Simulation summary

P on Si's site next to a vacancy of C in 4H-SiC in P63mc (4H polytype, charge +2, spin 1/2, on the quasi-cubic site of C and the quasi-cubic site of Si, about C3v symmetry, nucleus: Si with 4 C at 1.87 to 1.93 Å, 3.05 Å from the atom with the most spin, mean of 3 alike) was studied in HSE06 hybrid DFT, where its net spin within the atom's Voronoi cell equals 0.019 electrons, its N_s↑ − N_s↓ in the atom's PAW sphere equals 0.003 electrons, its spin-up minus spin-down p occupation in the atom's PAW sphere equals 0.010 electrons and its atomic d spin population ρ_d (PAW sphere) equals 0.002 electrons. Within HSE06 ΔSCF, a Si atom (bonded to 1 H at 1.58 Å, 1 O at 1.63 Å and 2 Si at 2.34 to 2.37 Å; bonded to the added H; 2.4 Å into the Si from the interface) at interstitial H (charge +1; 1.9 Å into the Si from the interface) in a stack of Si(001)–SiO2 interface model 2 (remark: atoms' shifts narrowly missed their lab check; one small model of the interface; the frozen core made Si's shifts 12% too large in test molecules) is found to have an E_B(Si 2p, with defect) − E_B(Si 2p, same atom without defect) of 1.19 eV. Within PBEsol with a finer k-mesh on r2SCAN+rVV10 geometries, a shorted capacitor of polar (Pca21) Hf0.5Zr0.5O2 (001) between Si-ended CoSi2(001) electrodes (8 cation planes thick, ordered alloy, fluorite-type CoSi2 strained to fit the film, abrupt single-domain model, polarization counted from cubic fluorite, with 1 O removed for each outermost cation at its top interface, at the top electrode) (remark: the same calculation in r2SCAN+rVV10 missed its lab check; the electrode is strained by up to 5.1%; includes any change in the interface's bonding) is found to have a ferroelectric modulation of the electron barrier height (polarisation away from minus towards the electrode) of 0.89 eV. Within HSE06 on r2SCAN+rVV10 geometries, wurtzite Al0.625Sc0.375N, 180° domain wall, (11-20) wall plane (armchair domain wall, single random-alloy snapshot (240 sites)) (remark: not checked against measurements) is found to have a domain-wall energy of 188 mJ/m² and a mean domain-wall motion barrier (rigid planar wall, one step) of 147 mJ/m².